We ran rev-vdW-DF2 on the band of the Hf-O stretch of O bonded to Hf and three La (mixed with the skeletal bend at La bonded to eight O; one mode per cell) at the reacting site after the step O-HfCl3* + H2O → O-HfCl2(OH)* + HCl (earlier: HfCl4 binds at O-H and loses Cl as HCl) on hydroxylated (0001) surface of hexagonal La$_2$O$_3$ with 10.0 OH groups per square nanometer (A$_{cell}$ = 1.2 nm²) (remark: not checked against measurements; one of several forms of this termination; the product may have lower forms) and found that its absolute IR intensity A per cell (E-field perpendicular to the surface) is 4.6 km/mol.

We ran rev-vdW-DF2 on the band of the O-H stretch of hydrogen-bonded OH bonded to Si (3 modes per cell) at the reacting site after the step O-H* + HfCl4 → O-HfCl3* + HCl on α-quartz SiO$_2$(0001) (9.7 geminal silanols nm⁻²) (A$_{cell}$ = 1.4 nm²) (remark: not checked against measurements; the product may have lower forms) and found that its absolute IR intensity A per cell (E-field perpendicular to the surface) is 20 km/mol.

When the band of the umbrella of GeH3 bonded to Ge (2 modes per cell) at the reacting site after the step Ge2H6(g) → GeH3* + GeH3* (at two bonded surface atoms (bare Ge and bare Ge)) on Si(110) covered with hydrogen except at the reacting site (A$_{cell}$ = 1.3 nm²) is calculated with rev-vdW-DF2 (remark: not checked against measurements; the product may have lower forms), the absolute IR intensity A per cell (E-field perpendicular to the surface) is 130 km/mol.

We ran rev-vdW-DF2 on the band of the Ga-O stretch of OH bonded to Ga (the higher in wavenumber of 2 such; one mode per cell) at the reacting site before the step O-H* + SiMe3(NMe2) → O-SiMe3* + HNMe2 on amorphous InGaZnO$_4$ slab bearing 6.9 OH per square nanometer of surface (A$_{cell}$ = 1.2 nm²) (remark: not checked against measurements; one small patch, and a learned potential made the glass) and found that its absolute IR intensity A per cell (E-field perpendicular to the surface) is 23 km/mol.

We ran DFT (PBEsol) on the band of the Ge-H stretch of GeH bonded to three Si (one mode per cell) at the reacting site after the step O-H* + MoO2Cl2 → O-MoO2Cl* + HCl on Si$_{0.5}$Ge$_{0.5}$(100) with OH on the Si atom and H on the Ge atom of every dimer, alternating sides along the row (A$_{cell}$ = 1.2 nm²) (remark: not checked against measurements; one random arrangement of the alloy; the product may have lower forms) and found that its absolute IR intensity A per cell (E-field perpendicular to the surface) is 13 km/mol.

We ran rev-vdW-DF2 on the band of the Si-N stretch of NH2 bonded to Si (mixed with the motion of the slab's own bonds; the lower in wavenumber of 2 such; one mode per cell) at the reacting site after the step N-H* + Hf(NEtMe)4 → N-Hf(NEtMe)3* + HNEtMe on β-Si$_3$N$_4$(0001) (NH$_2$: 6.0 nm⁻², NH: 6.0 nm⁻²) (A$_{cell}$ = 1.5 nm²) (remark: not checked against measurements; the product may have lower forms; less sure, as it couples to atoms that were held) and found that its absolute IR intensity A per cell (E-field perpendicular to the surface) is 18 km/mol.

When the band of the twist of NH2 bonded to two Hf (mixed with the wag of NH2 bonded to two Hf; one mode per cell) at the reacting site before the step N-H* + SiMe3(NMe2) → N-SiMe3* + HNMe2 on m-HfO$_2$(001), aminated, with bridging NH$_2$ and bridging OH densities of 3.8 and 3.8 per nm² respectively (A$_{cell}$ = 1.1 nm²) is calculated with r2SCAN+rVV10 (remark: not checked against measurements; less sure, as it couples to atoms that were held), the absolute IR intensity A per cell (E-field perpendicular to the surface) is 0.2 km/mol.

When the band of the C-H stretch of CH3 bonded to C (the lower in wavenumber of 2 such; one mode per cell) at the reacting site after the step Pt(MeCp)Me3 → Pt(MeCp)Me2* + Me* on bare Ir(111) (1.0 nm² cell) is calculated with rev-vdW-DF2 (remark: not checked against measurements; other bonds also changed, which the equation doesn't show; the product may have lower forms), the absolute IR intensity A per cell (E-field perpendicular to the surface) is 0.0 km/mol.

When the band of the rock of CH3 bonded to two Rh (2 modes per cell) at the reacting site after the step OMe* → O* + CH3* (earlier: OMe is adsorbed alone) on pristine Rh(111) slab (A$_{cell}$ = 1.0 nm²) is calculated with rev-vdW-DF2 (remark: not checked against measurements; the product may have lower forms), the absolute IR intensity A per cell (E-field perpendicular to the surface) is 0.0 km/mol.

When the band of the C-H stretch of CH bonded to two C and two Mo (4 modes per cell) at the reacting site before the step C5H5* → C5H4* + H* (earlier: Cp is adsorbed alone) on pristine Mo(110) slab (A$_{cell}$ = 1.1 nm²) is calculated with DFT (PBEsol) (remark: not checked against measurements), the absolute IR intensity A per cell (E-field perpendicular to the surface) is 0.7 km/mol.

We ran DFT (PBEsol) on the band of the symmetric W-F stretch of F bonded to W (one mode per cell) at the reacting site before the step WF4* → WF3* + F* (earlier: WF6 dissociates at its bond to F, then the fragment gives F to the face) on pristine Ru(0001) slab (A$_{cell}$ = 1.0 nm²) (remark: not checked against measurements) and found that its absolute IR intensity A per cell (E-field perpendicular to the surface) is 60 km/mol.

We ran r2SCAN+rVV10 on the band of the symmetric C-H stretch of CH3 bonded to Si (3 modes per cell) at the reacting site after the step Ge-H* + SiMe3(NMe2) → Ge-SiMe3* + HNMe2 on Ge(111), with one H on each top Ge atom (1.2 nm² cell) (remark: not checked against measurements; the product may have lower forms) and found that its absolute IR intensity A per cell (E-field perpendicular to the surface) is 9.4 km/mol.

When the band of the C-O stretch of CO bonded to Mo (the 3rd highest in wavenumber of 3 such; one mode per cell) at the reacting site after the step Mo(CO)6 → Mo(CO)5* + CO* on bare W(110) (1.1 nm² cell) is calculated with rev-vdW-DF2 (remark: not checked against measurements; the product may have lower forms), the absolute IR intensity A per cell (E-field perpendicular to the surface) is 38 km/mol.

We ran DFT (PBEsol) on the band of the skeletal bend at Mo bonded to Cl and three O (mixed with the skeletal bend at In bonded to six O; In-O stretch of O bonded to In and Mo; 2 modes per cell) at the reacting site after the step O-H* + MoO2Cl2 → O-MoO2Cl* + HCl on hydroxylated (111) surface of bixbyite In$_2$O$_3$ with a bridging OH density of 3.4 nm⁻² (A$_{cell}$ = 1.8 nm²) (remark: not checked against measurements; noisy force constants; the product may have lower forms) and found that its absolute IR intensity A per cell (E-field perpendicular to the surface) is 3.1 km/mol.

We ran r2SCAN+rVV10 on the band of the symmetric N-C stretch of CH3 bonded to N (one mode per cell) at the reacting site after the step SiMe3(NMe2) → SiMe3* + NMe2* on pristine m-ZrO$_2$($\bar{1}$11) surface (A$_{cell}$ = 1.3 nm²) (remark: not checked against measurements; the product may have lower forms) and found that its absolute IR intensity A per cell (E-field perpendicular to the surface) is 1.1 km/mol.